First-principles data

According to r²SCAN, MgCrN₂ (space group P6₃/mmc) has a quadrupole coupling size (Cr) of 16.1 MHz, a highest NQR line (Cr) of 8.77 MHz, a field gradient Vzz (N) of -1.97 ×10²¹ V/m², a field gradient's asymmetry (N) of 0.07, a quadrupole coupling size (N) of 0.973 MHz and a highest NQR line (N) of 0.746 MHz.

According to r2SCAN+rVV10, Tl₂InUTe₄ (space group P2/m) has a mean Bader charge (Tl) of 0.46 e, a mean Bader charge (In) of 0.84 e, a mean Bader charge (U) of 1.71 e and a mean Bader charge (Te) of -0.87 e.

According to r²SCAN, La₃Ir₃Ga₈ (space group Immm) has a states at the Fermi level of 0.55 per eV per atom.

At the r²SCAN level, Au₆Sn₂Ge (space group C2/m) shows a states at the Fermi level per eV per atom of its element (Au 5d) of 0.10, a states at the Fermi level per eV per atom of its element (Sn 5s) of 0.10, a states at the Fermi level per eV per atom of its element (Sn 5p) of 0.40, a states at the Fermi level per eV per atom of its element (Ge 4s) of 0.084 and a states at the Fermi level per eV per atom of its element (Ge 4p) of 0.50.

According to r2SCAN+rVV10, Sr₄SeBr₆ (space group P4₂/nmc) has a mean Bader basin volume (Sr) of 20.0 Å³, a mean Bader basin volume (Se) of 50.9 Å³ and a mean Bader basin volume (Br) of 40.6 Å³.

At the r²SCAN level, Sc5Cu4Ag (space group P4/mmm) shows a reflectance (450 nm) of 30 %, a reflectance (550 nm) of 37 %, a reflectance (633 nm) of 48 % and a reflectance (650 nm) of 51 %.

At the r2SCAN+U level, Sr₂FeSnO₆ (space group P4/mmm) shows a colour CIELAB (L*) of 48, a colour CIELAB (a*) of 7, a colour CIELAB (b*) of -9 and a colour CIELAB (C*) of 11.

At the r²SCAN level, Gd₂PuO₆ (space group P3̄m1) shows a net magnetic moment of 1.78 μB/atom.